Calculated properties

HSE06 gives monoclinic CsTl2NbF8 in #10 a calculated minimum direct band gap of 3.81 eV, a calculated band gap including spin-orbit coupling of 3.77 eV and a calculated direct band gap with SOC of 3.81 eV.
HSE06 predicts that triclinic C4H16Br3CeO4 in #2 has a calculated minimum direct band gap of 4.67 eV.
HSE06 predicts that monoclinic Cs2Li2P2S6 in #12 has a calculated minimum direct band gap of 3.84 eV and a calculated band gap including spin-orbit coupling of 3.65 eV.
HSE06 predicts that YCrF7 in P21/c has a calculated minimum direct band gap of 3.07 eV.